Q: What does r²SCAN give for BaZrOs$_{3}$PtAl$_{3}$(001) surface (space group Pmmn, no. 59)?
A: The E$_{vac}$ − E$_{F}$ is 2.12 eV.

Q: What does r²SCAN give for Co$_{2}$ZrGe(110) surface (space group Fm$\bar{3}$m, no. 225)?
A: The E$_{vac}$ − E$_{F}$ is 3.96 eV.

Task: estimate the r²SCAN result for Zr$_{2}$Ir(321) surface (space group I4/mcm, no. 140).
Answer: E$_{vac}$ − E$_{F}$ 3.65 eV

Task: estimate the r²SCAN result for Li$_{3}$Sn$_{7}$Te$_{10}$(112) surface (space group P4/mmm, no. 123).
Answer: E$_{vac}$ − E$_{F}$ 4.81 eV

Task: estimate the r²SCAN result for the (2-1-11) surface of Ti6O2N (space group P-31m).
Answer: E$_{vac}$ − E$_{F}$ 3.70 eV

Task: estimate the r²SCAN result for the (112) facet of Na2TbAu2Te4 (space group C2/m).
Answer: E$_{vac}$ − E$_{F}$ 4.63 eV

Q: What does r²SCAN give for TiTa$_{3}$Pt$_{8}$(010) surface (space group Amm2, no. 38)?
A: The E$_{vac}$ − E$_{F}$ is 5.30 eV.

Task: estimate the r²SCAN result for Hf$_{7}$C$_{6}$O$_{2}$(0001) surface (space group P$\bar{3}$m1, no. 164).
Answer: E$_{vac}$ − E$_{F}$ 5.21 eV

Q: What does r²SCAN give for Sc$_{2}$Co$_{3}$Si(10$\bar{1}$1) surface (space group P6$_{3}$/mmc, no. 194)?
A: The E$_{vac}$ − E$_{F}$ is 3.29 eV.

Q: What does r²SCAN give for the (0001) surface of Na3Ti8N12 (space group P-3m1)?
A: The E$_{vac}$ − E$_{F}$ is 1.52 eV.

Task: estimate the r²SCAN result for Ni$_{4}$Rh(121) surface (space group I4/m, no. 87).
Answer: E$_{vac}$ − E$_{F}$ 4.90 eV

Task: estimate the r²SCAN result for Sc$_{3}$CO$_{2}$(130) surface (space group Immm, no. 71).
Answer: E$_{vac}$ − E$_{F}$ 1.86 eV